Simulation summary

| Compound | Case | Theory | Remark | E_pot relative to the resting slab plus the isolated projectile [eV] |
|---|---|---|---|---|
| β-phase Si3N4(0001) with Si–H at 6.0 per nm² and NH at 6.0 per nm² | one impact of a neutral 25 eV Ar atom, vertical incidence, aimed 0.1 Å from the highest Si, line passing 0.90 Å from an H at z = +1.0 Å and 0.10 Å from an Si at z = −0.1 Å (z up from the top), slab 0 K, at the projectile's peak force | r2SCAN+rVV10 on r2SCAN geometries | not checked against measurements; one trajectory, not a mean | 14.47 |
| Si(100)-(2×1), with one Cl on each dimer atom | one impact of a neutral 50 eV Xe atom, incident along the normal, on a line that passes 1.91 Å from Si 1.2 Å below the top and 0.14 Å from Si 2.5 Å below the top, slab at 0 K, at the moment of the greatest force on the projectile | RPBE on r2SCAN geometries | not checked against measurements; one trajectory, not a mean | 16.62 |
| fluorinated monoclinic HfO2(-111), with 18.3 F per nm² | one impact of a neutral 25 eV Cl atom, incident along the normal, aimed at a point 0.1 Å from the highest Hf atom, on a line that passes 0.54 Å from F 1.8 Å above the top and 0.10 Å from Hf at the top, slab at 0 K, at the moment of the greatest force on the projectile | PBEsol on r2SCAN geometries | not checked against measurements; one trajectory, not a mean | 8.68 |
| hydroxylated α-Al2O3(0001), with 15.3 bridging OH per nm² | one impact of a neutral 25 eV Ar atom, incident along the normal, aimed at a point 0.1 Å from the highest Al atom, on a line that passes 1.63 Å from H 0.8 Å above the top and 1.67 Å from H 0.8 Å above the top, slab at 0 K, at the moment of the greatest force on the projectile | RPBE on r2SCAN geometries | not checked against measurements; one trajectory, not a mean | 15.37 |
| low-quartz SiO2(0001) with 9.7 geminal silanols per square nanometre, in which 6.3 OH per square nanometre have been exchanged for F | one impact of a neutral 50 eV Ar atom, normal incidence, impact line 0.42 Å from a top F atom and 1.70 Å from a H atom 0.1 Å below the top, slab at 0 K, at peak force on the projectile | DFT-r2SCAN | not checked against measurements; one trajectory, not a mean | 17.69 |